Calculated properties

Task: estimate the PBE result for wurtzite magnesium telluride (+1.6% (11-20) biaxial strain).
Answer: energy relative to the unstrained structure 2.881 meV/atom and avg. in-plane stress (+ = tension) 0.856 GPa

Q: What does HSE06@PBE give for Ga3AlPAs3 [Amm2] (-0.8% uniaxial strain along [010])?
A: The calculated E_g is 1.4 eV.

Task: estimate the HSE06@PBE result for KBiSn2O6 [Amm2] (+2% uniaxial strain along [010]).
Answer: calculated E_g 2.4 eV

Task: estimate the PBE result for γ-indium(III) selenide.
Answer: calculated E_g 1.1 eV
As measured, it has a band gap of 2.0 eV (γ, approximate).

Q: What does MACE-MPA-0 (machine-learned potential) give for Lu2TaNbO8 [P2]?
A: The Hill shear modulus is 53.96 GPa, the Young's modulus E in the Hill approximation is 139.4 GPa, the Poisson's ratio ν_H in the Hill approximation is 0.292, the longitudinal acoustic velocity (polycrystalline average) is 4.621 km s⁻¹, the transverse wave speed c_T in a polycrystalline solid is 2.505 km s⁻¹ and the elastic-constant Debye temperature T_D is 362.5 K.

Task: estimate the PBEsol result for Pt₄Ge₃Si₃ [P-6m2, hexagonal] (uniaxial ε_[11-20] = +3%, ε_⊥ = 0).
Answer: calculated E_g 0.0 eV

Task: estimate the PBE result for a two-dimensional structure of MoNbTe₄ (in-plane ε_xx = ε_yy = +0.5%).
Answer: calculated E_g 0.0 eV

Task: estimate the PBEsol result for V₂CaPbO₆ [P4/mmm, tetragonal].
Answer: electronic density of states near the Fermi level (within about 0.2 eV) 0.330 states/eV per atom and spin polarization near E_F 9.66 %